Simulation summary

[DFT (r2SCAN)] Cu (fcc) sigma-7 (321)[-111] symmetric tilt grain boundary with Ag solute, substitutional at the most compressed Cu site, one solute per 0.96 nm² (remark: this method missed its lab check): segregation energy relative to a substitutional site in bulk Cu (negative = favorable segregation) = 0.10 eV
[DFT (r2SCAN)] Ag at the coincidence interface of Cu(111) with Ru(0001), substituting on the most open Cu site, one solute atom per 0.72 nm², matched at 13:12 surface cells, rotated by 16.1°, Ru strained by -2.7% and -2.7% (remark: not checked against measurements; an idealized interface, with no sites tried inside the Ru): segregation energy relative to a substitutional site in bulk Cu (negative = favorable segregation) = 0.02 eV
[RPBE] Mn at the Cu(111)/α-quartz SiO2(0001) coincidence interface with O-terminated SiO2, solute coverage 1 atom per 0.66 nm², 4:1 coincidence cell, 0° rotation, SiO2 strained 2.8% and 2.8% (remark: not checked against measurements; an idealized interface, with no sites tried inside the SiO2): segregation energy at the most stable site, relative to a substitutional site in bulk Cu (negative = favorable segregation) = -1.00 eV
[DFT-PBEsol] Cl at the coincidence interface of Cu(111) with bcc Ta(110), one solute atom per 0.78 nm², matched at 14:10 surface cells, rotated by 10.2°, Ta strained by 3.1% and -2.7% (remark: not checked against measurements; an idealized interface, with no sites tried inside the Ta): segregation energy at the most stable site, relative to a substitutional site in bulk Cu (negative = favorable segregation) = -1.03 eV
[DFT (r2SCAN)] Cl at the coincidence-site interface formed by joining Cu(111) to Ti(0001), substituting on the most compressed Cu site, one solute atom per 0.66 nm², matched at 4:3 surface cells, rotated by 30°, Ti strained by -0.6% and -0.6% (remark: not checked against measurements; an idealized interface, with no sites tried inside the Ti; a lower, rearranged form isn't counted): segregation energy relative to a substitutional site in bulk Cu (negative = favorable segregation) = -0.23 eV
[r2SCAN+rVV10] tin at the coherent interface between copper (111) and bilayer hexagonal BN, substituting on the most compressed Cu site, one solute atom per 0.66 nm², matched at 1:1 surface cells, rotated by 0°, BN strained by 0.7% and 0.7% (remark: not checked against measurements; an idealized interface, with no sites tried inside the BN): segregation energy relative to a substitutional site in bulk Cu (negative = favorable segregation) = 0.15 eV
[DFT (r2SCAN)] Si at the coincidence interface of Cu(111) with N-terminated TiN(111), one solute atom per 0.66 nm², matched at 4:3 surface cells, rotated by 30°, TiN strained by -2.4% and -2.4% (remark: not checked against measurements; an idealized interface, with no sites tried inside the TiN): segregation energy at the most stable site, relative to a substitutional site in bulk Cu (negative = favorable segregation) = -0.25 eV
[DFT-PBEsol] Ti at the coincidence-type interphase boundary between (111)-oriented Cu and (0001)-oriented, Ta-terminated trigonal Ta2N, solute coverage 1 atom per 0.72 nm², 13:9 coincidence cell, 13.9° rotation, Ta2N strained -1.2% and -1.2% (remark: not checked against measurements; an idealized interface, with no sites tried inside the Ta2N): segregation energy at the most stable site, relative to a substitutional site in bulk Cu (negative = favorable segregation) = -0.31 eV